copper on the indium site near the interface of a-HfO2 on a-In3GaZn2O8, within a-In3GaZn2O8, 0.6 Å beyond interface 2, first shell of 6 O by HISS (remark: one site in one model; includes a wider rearrangement of the stack; involves a charge at which the stack's own anions bond to each other; not converged with the cell's size) -> +1/0 CTL referenced to the VBM of amorphous In3GaZn2O8 1.87 eV